| Formula | Space group | Method | Result |
|---|---|---|---|
| C$_{13}$H$_{15}$NO$_6$ | P$\bar{1}$ | r²SCAN+rVV10 shifted to the HSE06 gap | n (λ = 589 nm, E at 20° to b) 1.52; refractive index at 589 nm at 41° to the c axis 1.76; RI at 589 nm (vibration direction 49° from a) 1.86 |
| Ba4LaIr3O12 | C2/m | HSE06 | largest unsigned sphere-projected magnetic moment among iridium sites 0.62 Bohr magnetons; largest unsigned sphere-projected magnetic moment among oxygen sites 0.15 Bohr magnetons |
| LaAu9Bi2 | R-3m | r2SCAN | density of states at the Fermi level with spin-orbit coupling 0.35 per eV per atom |
| Ir7 Pt1 | Fm$\bar{3}$m | r2SCAN | unscreened plasma energy of the conduction electrons 9.27 eV; LSPR quality factor −ε′/ε″ (λ = 633 nm) 0.72; total solar absorptance of an opaque surface 19 %; light transmittance τ$_v$ of a 10 nm layer 10 %; average interband contribution to Im(ε) in the 800–2500 nm range 57 |
| cadmium(II) bromide | R$\bar{3}$m | r²SCAN+rVV10 | n(Cd 4d) per atom summed over filled states 10; Cd 4d-band center vs. VBM (occupied states) -6.94 eV; n(Br 4p) per atom summed over filled states 5.6; Br 4p-band center vs. VBM (occupied states) -1.37 eV |
| Al6 Sc2 Zr1 | P6/mmm | r2SCAN | atomic volume 18.1 Å^3/atom |
| Br3 Cl1 Co2 | Pmm2 | r²SCAN+U+rVV10 | m*$_{DOS}$,h 3.2 m_0; effective density of states in the valence band at 300 K 1.4e+20 cm⁻³; splitting between the top valence band and the next same-spin band 0.10 eV |
| Ir5 Ta4 Zr1 | P4/mmm | r2SCAN | ρ × λ (worst axis) 10.1 ×10⁻¹⁶ Ω m² |
| Ba2 Sb2 Zn1 | Ibam | r²SCAN+rVV10 | bulk elastic modulus 36 GPa |
| Fe1 Mo1 Ni1 Pt1 | I$\bar{4}$m2 | r2SCAN | reflectance trough wavelength 520 nm; reflectance at the dip 58 % |
| K3 O8 P2 Y1 | P$\bar{3}$m1 | r2SCAN | n(K 3p) per atom summed over filled states 6.0; K 3p-band center vs. VBM (occupied states) -11.65 eV; n(Y 4d) per atom summed over filled states 1.3; Y 4d-band center vs. VBM (occupied states) -3.75 eV; n(P 3p) per atom summed over filled states 1.1; P 3p-band center vs. VBM (occupied states) -4.74 eV |
| Ba1 Ni4 Sb12 | Im$\bar{3}$ | r2SCAN | n(Sb 5p) per atom summed over filled states 3.4; E$_F$-referenced center of mass of the occupied Sb 5p partial DOS -3.56 eV |
| Ba1 O2 Pu1 | R$\bar{3}$m | r²SCAN+U | barium 5d density of states at the Fermi energy per eV per barium atom 0.66; plutonium 6d density of states at the Fermi energy per eV per plutonium atom 0.21; plutonium 5f density of states at the Fermi energy per eV per plutonium atom 0.31; oxygen 2p density of states at the Fermi energy per eV per oxygen atom 0.021 |
| Fe1 Nb3 Ta2 | Cmmm | r2SCAN | tantalum 5d density of states at the Fermi energy per eV per tantalum atom 0.68; niobium 4d density of states at the Fermi energy per eV per niobium atom 0.78; iron 3d density of states at the Fermi energy per eV per iron atom 0.67 |
| Bi4 Rh4 Sr3 | I$\bar{4}$3m | r²SCAN+rVV10 | electric field gradient (EFG) V$_{zz}$ at bismuth nuclei -34.2 ×10²¹ V/m²; quadrupole asymmetry parameter for bismuth 0.00; absolute value of eQV_zz/h at the bismuth nucleus 349 MHz; maximum bismuth nuclear quadrupole resonance (NQR) frequency 58.1 MHz |
| GaSbO3 | Cc | r2SCAN | absolute value of eQV_zz/h at the antimony nucleus 458 MHz; maximum antimony nuclear quadrupole resonance (NQR) frequency 137 MHz |